First-principles data

Crystal; Space group; Functional; Remark; Result
tetragonal Pt2AgGa2; P4/mbm, tetragonal; PET-MAD-S 1.6 (machine-learned potential); -; "second-order elastic constant C44 32.44 GPa; Hill-averaged Poisson ratio 0.371; longitudinal wave speed cL in a polycrystal 3.795 km/s; speed of sound (shear waves, polycrystal) 1.717 km/s; θD from the mean sound velocity 229.7 K"
trigonal SiBiTe3; P-31m, trigonal; rev-vdW-DF2; -; "second-order elastic constant C44 9.37 GPa; Hill-averaged Poisson ratio 0.274"
Fe2Co; P-3m1; PET-OMat-S (machine-learned potential); -; "second-order elastic constant C44 77.30 GPa; Hill-averaged Poisson ratio 0.284; longitudinal wave speed cL in a polycrystal 5.917 km/s; speed of sound (shear waves, polycrystal) 3.252 km/s; θD from the mean sound velocity 478.3 K"
tetragonal FeAlO4; I41md, tetragonal; PBEsol; not the ground state; "second-order elastic constant C44 137.0 GPa; highest spin magnetic moment among all atomic sites 1.999 Bohr magnetons; Hill-averaged Poisson ratio 0.291; longitudinal wave speed cL in a polycrystal 9.014 km/s; speed of sound (shear waves, polycrystal) 4.891 km/s; θD from the mean sound velocity 783.5 K"
Pb3CdSnS5; R3m; MACE-MPA-0 (machine-learned potential); -; "second-order elastic constant C44 28.77 GPa; Hill-averaged Poisson ratio 0.335; longitudinal wave speed cL in a polycrystal 3.487 km/s; speed of sound (shear waves, polycrystal) 1.738 km/s; θD from the mean sound velocity 197.8 K"
rhombohedral CdPbO3; R-3, rhombohedral; PBEsol; -; "second-order elastic constant C44 29.91 GPa; Hill-averaged Poisson ratio 0.362; longitudinal wave speed cL in a polycrystal 4.474 km/s; speed of sound (shear waves, polycrystal) 2.081 km/s; θD from the mean sound velocity 289.9 K"
hexagonal Sc2Co3Ga; P63/mmc, hexagonal; PET-OMat-S (machine-learned potential); -; "second-order elastic constant C44 30.04 GPa; Hill-averaged Poisson ratio 0.348; longitudinal wave speed cL in a polycrystal 5.276 km/s; speed of sound (shear waves, polycrystal) 2.544 km/s; θD from the mean sound velocity 351.1 K"
tetragonal Fe2AgAl3; P4/mmm, tetragonal; MACE-MPA-0 (machine-learned potential); -; "second-order elastic constant C44 79.27 GPa; Hill-averaged Poisson ratio 0.297; longitudinal wave speed cL in a polycrystal 5.839 km/s; speed of sound (shear waves, polycrystal) 3.135 km/s; θD from the mean sound velocity 442.4 K"